crystal; system; theory; remark; result
a 3-atom Fe cluster on Si(111), with one H on each top Si atom; lowest form found, including any reaction with the surface; r2SCAN+rVV10; "this method missed its lab check; an atom lies within the surface; the lowest form lies wholly beneath the top layer; it reacts with the surface, and a lower structure may well be missing"; "energy released per atom when isolated adatoms aggregate into the cluster (positive if exothermic) 0.12 eV; formation energy per atom relative to the bulk metal 1.55 eV"
Ti_2 cluster supported on a MoS2 monolayer; lowest total energy among the structures sampled, no cluster-surface reaction; rev-vdW-DF2; "the same calculation in r2SCAN+rVV10 missed its lab check; the intact adatom is only metastable; rests on an intact structure that is metastable against reacting with the surface"; "energy released per atom when isolated adatoms aggregate into the cluster (positive if exothermic) 0.53 eV; energy to remove one atom from the cluster as an isolated adatom 1.05 eV"
Ru_5/m-HfO2(-111) with 2.3 terminal OH/nm² and 2.3 bridging OH/nm²; lowest total energy among the structures sampled, no cluster-surface reaction; rev-vdW-DF2; "the same calculation in r2SCAN+rVV10 missed its lab check; the intact adatom is only metastable; rests on an intact structure that is metastable against reacting with the surface"; "energy released per atom when isolated adatoms aggregate into the cluster (positive if exothermic) 1.66 eV; energy to remove one atom from the cluster as an isolated adatom 2.75 eV"
4-atom Al cluster on TiN(111) terminated by a complete F layer at the positions of the next N layer; lowest total energy among the structures sampled, no cluster-surface reaction; r2SCAN+rVV10; "this method missed its lab check; the intact adatom is only metastable; rests on an intact structure that is metastable against reacting with the surface; an idealized termination"; "energy released per atom when isolated adatoms aggregate into the cluster (positive if exothermic) 0.68 eV; energy to remove one atom from the cluster as an isolated adatom 1.24 eV"